Ti8Al2C3N3 (P3m1), O substituting for N (site 2 of 3), 11.1% O by r2SCAN+D3(BJ)-ATM → density of states within about 0.4 eV of the Fermi level 0.397 states/eV per atom
orthorhombic Bi2GaIn8 (Immm) by HSE06 → density of states within about 0.4 eV of the Fermi level 0.393 states/eV per atom
pyrite iridium(IV) oxide, substitutional H impurity at the O site, dopant: H, 12.5% by LAK → density of states within about 0.4 eV of the Fermi level 0.490 states/eV per atom
monoclinic Ga8Mg3Sr3 (C2/m) by rSCAN → density of states within about 0.4 eV of the Fermi level 0.285 states/eV per atom
Mo2RuAl5 (P4/mmm), neutral Al vacancy (next to 8 Al and 4 Mo), 32-atom cell by HSE12s → density of states within about 0.4 eV of the Fermi level 0.491 states/eV per atom
cubic Laves phase Cr2Ti, substitutional Sc impurity at the Ti site, 1 out of 8 by MS0 → density of states within about 0.4 eV of the Fermi level 0.713 states/eV per atom
tetragonal GaAgAu5 (P4/mmm) by HSE12 → density of states within about 0.4 eV of the Fermi level 0.227 states/eV per atom
IrGa2 (P-62m), Sn substituting for Ga (12-fold site), 1 in 18 by BEEF-vdW → density of states within about 0.4 eV of the Fermi level 0.312 states/eV per atom
monoclinic SnAg2SbTe4 (P2/m), neutral Te-on-Sb antisite defect, 32-atom supercell by HSE06 → density of states within about 0.4 eV of the Fermi level 0.249 states/eV per atom
WRu4Al3 (I4/mmm), neutral W vacancy, 32-atom cell by r2SCAN+D3(BJ) → density of states within about 0.4 eV of the Fermi level 0.604 states/eV per atom
tetragonal MoWNb2 (P4/mmm) by SOGGA → density of states within about 0.4 eV of the Fermi level 0.689 states/eV per atom
monoclinic PtYCa2Sr (P2/m) by HISS → density of states within about 0.4 eV of the Fermi level 0.662 states/eV per atom
tetragonal Co2HfB2 (I4/mmm), substitutional Rh impurity at the Co site, dopant: Rh, 25% by WC → density of states within about 0.4 eV of the Fermi level 0.442 states/eV per atom
L12 GaFe3 by PBEsol → density of states within about 0.4 eV of the Fermi level 0.693 states/eV per atom, spin polarisation near the Fermi level -14.73 %, shear modulus (Hill average) 65.84 GPa, Young's modulus (Hill average) 177.1 GPa, elastic constant C11 217.8 GPa, elastic constant C12 176.2 GPa
tetragonal BiHfMg (I4/mmm), substitutional Mo impurity at the Hf site, 1 out of 10 by HSE06 → density of states within about 0.4 eV of the Fermi level 0.346 states/eV per atom
cubic Co5Hf (F-43m) by HISS → density of states within about 0.4 eV of the Fermi level 0.443 states/eV per atom
trigonal Nb3Ta5C2N2 (P3m1), substitutional vanadium impurity at the Nb site (site 1 of 3), 1 out of 12 by r2SCAN-L → density of states within about 0.4 eV of the Fermi level 0.397 states/eV per atom
trigonal Nb2TaSiC4 (P3m1) by r2SCAN+SOC → density of states within about 0.4 eV of the Fermi level 0.395 states/eV per atom
trigonal Al6Cu2Mo (P-3m1) by r2SCAN-L → density of states within about 0.4 eV of the Fermi level 0.409 states/eV per atom
Pt2Ni3Cu5 (P-6m2), Au substituting for Ni (site 2 of 2), 11.1% Au by PBEsol → density of states within about 0.4 eV of the Fermi level 0.905 states/eV per atom
trigonal Mo3NbSSe7 (P3m1) by rev-vdW-DF2 → density of states within about 0.4 eV of the Fermi level 0.215 states/eV per atom
tetragonal MnCuYGe2 (I-4m2), neutral vacancy on the Ge sublattice, 25-atom supercell by HSE06 → density of states within about 0.4 eV of the Fermi level 0.298 states/eV per atom, spin polarisation near the Fermi level -16.93 %, net spin moment of the cell 21.56 μB, largest spin moment on one atom 4.320 μB
tetragonal Mn3NbTi2 (P4/mmm), neutral vacancy on the Mn sublattice (next to 4 Nb and 4 Ti), 24-atom supercell by PBEsol → density of states within about 0.4 eV of the Fermi level 1.018 states/eV per atom, spin polarisation near the Fermi level -18.15 %, net spin moment of the cell 2.952 μB, largest spin moment on one atom 0.681 μB
cubic AuPtTi6 (Pm-3) by AM05 → density of states within about 0.4 eV of the Fermi level 1.192 states/eV per atom